First-principles data

## amorphous SiO2 with 4.1 OH per nm², reaction O-H* + ZnEt2 → O-ZnEt* + C2H6 (ZnEt2 = diethylzinc) at a full inhibitor layer of (dimethylamino)trimethylsilane (bound by SiMe3(NMe2) + H* → SiC3H9* + C2H7N; 2.8 per nm²), 1.45 nm² cell
HSE06-D3(BJ)//r²SCAN+rVV10 results
remark: not checked against measurements; one patch of a glass that a learned potential made; the slab has a lower form
transition-state energy referenced to the reactants at infinite separation: 0.57 eV
activation energy E_a referenced to the adsorbed state: 1.15 eV
adsorbed-product state energy with respect to the isolated reactants: -1.36 eV
net reaction energy with reactants and products at infinite separation: -1.11 eV